| Compound | Symmetry | System | Theory | Result |
|---|---|---|---|---|
| tetragonal Sc4Zr4Pt7Cu | P4/mmm | ISPIN = 1 | r2SCAN | formation energy -1.05 eV per atom |
| Li2MgGeS4 | Pmn21 | - | r2SCAN | density 2.39 g/cm³; energy above competing phases -2 meV/atom; cohesive energy 3.77 eV/atom |